Formula & Symmetry & Theory & Remark & Result \\
\hline
Ca7Ge6 & Pnma & DFT-r2SCAN & - & mean atoms-in-molecules (AIM) basin volume for Ca 15.4 Å^3; mean atoms-in-molecules (AIM) basin volume for Ge 37.5 Å^3 \\
Ti4GaSn & P-6m2 & DFT-r2SCAN & - & fractional change in magnetic moment per fractional change in volume 7.53; modulus of hydrostatic compression 118 GPa \\
Tl2SeBr2Cl4 & I4/m & r2SCAN+rVV10 & - & mean atoms-in-molecules (AIM) basin volume for Tl 30.1 Å^3; mean atoms-in-molecules (AIM) basin volume for Se 13.9 Å^3; mean atoms-in-molecules (AIM) basin volume for Br 31.4 Å^3; mean atoms-in-molecules (AIM) basin volume for Cl 27.6 Å^3 \\
Sr2PtAuGa4 & Amm2 & DFT-r2SCAN & - & interband imaginary permittivity ε″ at 0.5 eV 49; interband imaginary permittivity ε″ at 0.75 eV 45; interband imaginary permittivity ε″ at 1 eV 28; interband imaginary permittivity ε″ at 1.25 eV 22; interband imaginary permittivity ε″ at 1.5 eV 24; interband imaginary permittivity ε″ at 2 eV 13 \\
Co5Pt6Cu & Cmmm & DFT-r2SCAN & - & magnetic moment per atom 1.05 Bohr magnetons per atom \\
GaHf3N2 & P63/mmc & DFT-r2SCAN & - & interband imaginary permittivity ε″ at 0.5 eV 42; interband imaginary permittivity ε″ at 0.75 eV 56; interband imaginary permittivity ε″ at 1 eV 35; interband imaginary permittivity ε″ at 1.25 eV 27; interband imaginary permittivity ε″ at 1.5 eV 34; interband imaginary permittivity ε″ at 2 eV 26 \\
MgAuGa3 & P21/m & DFT-r2SCAN & - & Drude plasma energy ħΩ_p 5.63 eV; Fermi velocity vF (rms) 9.00 ×10⁵ m/s; figure of merit ρ0λ 15.1 ×10⁻¹⁶ Ω m²; lowest Drude plasma frequency 4.46 eV; ωp,max 6.35 eV; best-axis ρλ 12.1 ×10⁻¹⁶ Ω m² \\
Zr3Co2Rh & P4/mmm & DFT-r2SCAN & - & Zr 4d projected DOS at the Fermi level (states/eV per Zr atom) 0.78; Co 3d projected DOS at the Fermi level (states/eV per Co atom) 0.22; Rh 4d projected DOS at the Fermi level (states/eV per Rh atom) 0.43 \\
Ta2PtAl & Immm & DFT-r2SCAN & - & unsigned quadrupole coupling constant (QCC) of Al 6.97 MHz; highest NQR transition frequency for Al 2.08 MHz \\
PuNiAs & P63/mmc & DFT-r2SCAN & - & size of the spin moment per plutonium atom with spin-orbit interaction included 4.69 μB; size of the spin moment per nickel atom with spin-orbit interaction included 0.26 μB; total spin moment (SOC included) 4.89 μB per formula unit \\
Sc2CrC3 & Pbam & DFT-r2SCAN & - & mean atoms-in-molecules (AIM) basin volume for Sc 9.5 Å^3; mean atoms-in-molecules (AIM) basin volume for Cr 9.3 Å^3; mean atoms-in-molecules (AIM) basin volume for C 12.8 Å^3 \\
PbNi2F6 & P-31m & r2SCAN+U & - & size of the spin moment per nickel atom with spin-orbit interaction included 1.75 μB \\
Ba5AlRu2O11 & Pnma & DFT-r2SCAN & - & electron density-of-states effective mass 16 m_0; effective density of states in the conduction band at 300 K 1.6e+21 per cm³; gap to the next-higher conduction band in the same spin channel 0.00 eV; density of states effective mass of holes 16 m_0; valence-band effective DOS at 300 K 1.6e+21 per cm³; splitting between the top valence band and the next same-spin band 0.00 eV \\
Rb3MgH5 & I4/mcm & DFT-r2SCAN & - & electric field gradient Vzz at Mg -0.66 ×10²¹ V/m²; asymmetry parameter of the electric field gradient at Mg 0.00; unsigned quadrupole coupling constant (QCC) of Mg 3.15 MHz; highest NQR transition frequency for Mg 0.946 MHz \\
Ru2MnGa & P4/mmm & DFT-r2SCAN & - & 400–700 nm absorption cross section per volume of a sphere in water in the small-particle limit 11 μm²/μm³; 700–1350 nm absorption cross section per volume of a sphere in water in the small-particle limit 3.6 μm²/μm³ \\
CeTcMnSi2 & I-4m2 & DFT-r2SCAN & - & magnetic moment at the Ce site 0.53 μB; magnetic moment at the Tc site 0.08 μB; magnetic moment at the Mn site 3.11 μB; magnetic moment at the Si site -0.07 μB \\
CaZrZn17 & R3m & DFT-r2SCAN & metallic, and in good metals electrons carry most of the heat & B/G 1.56; longitudinal wave velocity 4.97 km s⁻¹; transverse wave speed cT 2.93 km s⁻¹; vm 3.24 km s⁻¹; T_Debye 390 K; theoretical minimum κL 0.98 W m⁻¹ K⁻¹ \\
Na2YSbTe4 & P2/m & r2SCAN+rVV10 & - & ΔHf -1.05 eV atom⁻¹ \\
LuCo2Ge2 & I4/mmm & DFT-r2SCAN & - & mean imaginary part of the interband dielectric function from 800 to 2500 nm 34 \\
HgAs & R-3m & r2SCAN+rVV10 & - & electric field gradient Vzz at As -7.06 ×10²¹ V/m²; asymmetry parameter of the electric field gradient at As 0.00; unsigned quadrupole coupling constant (QCC) of As 53.1 MHz; highest NQR transition frequency for As 26.6 MHz \\
Li3DyEr2Te6 & C2/m & r2SCAN+rVV10 & - & effective electron mass in the a direction 0.36 m_0; electron effective mass along [010] 0.36 m_0; effective electron mass along c* 0.49 m_0 \\
CsRb2NbTe4 & I-42m & r2SCAN+rVV10 & - & energy above hull (E_hull) 49 meV per atom; cohesive energy 3.37 eV atom⁻¹; D_calc 4.35 g/cm³; E_form (SOC) -0.961 eV atom⁻¹ \\
MgSnVF6 & P-31c & r2SCAN+U & - & magnetic moment per atom 0.33 Bohr magnetons per atom \\
Ag2PdO2 & Immm & DFT-r2SCAN & - & stiffness coefficient c11 185 GPa; stiffness coefficient c12 79.3 GPa; stiffness coefficient c13 57.9 GPa; stiffness coefficient c22 228 GPa; stiffness coefficient c23 95.5 GPa; stiffness coefficient c33 123 GPa \\